Computed values

the gas-phase dissociative electron attachment e⁻ + TiCl3(StBu) → TiCl2(StBu)⁻ + Cl was studied in PBE0-D3(BJ)//ωB97X-D3(BJ) (remark: not checked against measurements), where its reaction threshold energy from thermochemistry at 0 K equals 2.21 eV.
the gas-phase dissociative ionization e⁻ + MoCl3(NEt2) → MoCl2(NEt2)⁺ (rearranged) + Cl + 2 e⁻ was studied in B2GP-PLYP-D3(BJ)//ωB97X-D3(BJ) (remark: not checked against measurements), where its reaction threshold energy from thermochemistry at 0 K equals 11.02 eV.
Within B2GP-PLYP-D3(BJ)//ωB97X-D3(BJ), the reaction Ir(CO)(NH$_3$)(g) + e⁻ → Ir(CO)⁻(g) + NH$_3$⁺(g) + e⁻ (remark: not checked against measurements; includes a large, rough spin-orbit shift) is found to have a reaction threshold energy from thermochemistry at 0 K of 10.40 eV.
the gas-phase dissociative ionization e⁻ + CF3SF5 → SF5⁺ + CF3 + 2 e⁻ (parent molecule: trifluoromethylsulfur pentafluoride) was studied in ωB97M-V//ωB97X-D3(BJ) (remark: not checked against measurements), where its reaction threshold energy from thermochemistry at 0 K equals 12.42 eV.
Within r²SCAN-D4//ωB97X-D3(BJ), electron-impact ion-pair formation from gas-phase SiF$_2$I giving SiF$_2$⁺ and I⁻ (remark: not checked against measurements) is found to have a reaction threshold energy from thermochemistry at 0 K of 8.96 eV.
I⁻ production by DEA to gas-phase CFI with CF as the neutral fragment was studied in r²SCAN-D4//ωB97X-D3(BJ) (remark: not checked against measurements), where its reaction threshold energy from thermochemistry at 0 K equals -0.90 eV.
Within B2GP-PLYP-D3(BJ)//ωB97X-D3(BJ), the gas-phase dissociative ionization e⁻ + ZnClI → ZnI + Cl⁺ + 2 e⁻ (remark: not checked against measurements) is found to have a reaction threshold energy from thermochemistry at 0 K of 17.13 eV.
Within r²SCAN-D4//ωB97X-D3(BJ), electron-impact ion-pair formation from gas-phase HfCl$_3$Br giving HfCl$_2$Br⁺ and Cl⁻ (remark: not checked against measurements) is found to have a reaction threshold energy from thermochemistry at 0 K of 9.38 eV.
dissociative electron attachment to gas-phase CF$_3$CH$_2$OCF$_2$CHF$_2$ giving CHF$_2$CFOCH$_2$CF$_3$⁻ (a weakly bound complex of fragments) + F (parent molecule: 1,1,2,2-tetrafluoroethyl 2,2,2-trifluoroethyl ether) was studied in ωB97M-V//ωB97X-D3(BJ) (remark: not checked against measurements), where its reaction threshold energy from thermochemistry at 0 K equals 1.95 eV.
Within CCSD(T)//ωB97X-D3(BJ), the gas-phase dissociative electron attachment e⁻ + SiBr2I → SiBrI + Br⁻ (remark: not checked against measurements) is found to have a reaction threshold energy from thermochemistry at 0 K of -1.10 eV.
Within B2GP-PLYP-D3(BJ)//ωB97X-D3(BJ), the gas-phase dissociative electron attachment e⁻ + WOCl4(PMe3) → WCl4(PMe3) + O⁻ (remark: not checked against measurements) is found to have a reaction threshold energy from thermochemistry at 0 K of 4.51 eV.
the gas-phase dissociative electron attachment e⁻ + MnCp(OH) → Mn(OH) + Cp⁻ was studied in r²SCAN-D4//ωB97X-D3(BJ) (remark: not checked against measurements), where its reaction threshold energy from thermochemistry at 0 K equals 1.40 eV.
the gas-phase dissociative ionization e⁻ + ZnEt(SMe) → ZnEt + SMe⁺ + 2 e⁻ was studied in CCSD(T)//ωB97X-D3(BJ) (remark: not checked against measurements), where its reaction threshold energy from thermochemistry at 0 K equals 12.64 eV.
Within CCSD(T)//ωB97X-D3(BJ), the reaction NiOBr(g) + e⁻ → NiBr⁻(g) + O(g) (remark: not checked against measurements; a ground state's spin is unsure) is found to have a reaction threshold energy from thermochemistry at 0 K of 2.11 eV.
Within r²SCAN-D4//ωB97X-D3(BJ), the gas-phase dissociative electron attachment e⁻ + Ge(OEt)3 → Ge(OEt)2 + OEt⁻ (remark: not checked against measurements) is found to have a reaction threshold energy from thermochemistry at 0 K of -0.01 eV.
the electron-induced loss of a singly charged bromine cation from gas-phase ZrClBr$_3$ leaving neutral ZrClBr$_2$ and 2 free electrons was studied in ωB97M-V//ωB97X-D3(BJ) (remark: not checked against measurements), where its reaction threshold energy from thermochemistry at 0 K equals 15.78 eV.